First-principles data

atomic C adsorbed on Ir(111) precovered with 5.8 N per nm² (1.03 nm² cell) was studied in rev-vdW-DF2, where its nearest-neighbour C_ads–Ir_surf distance equals 1.92 angstrom.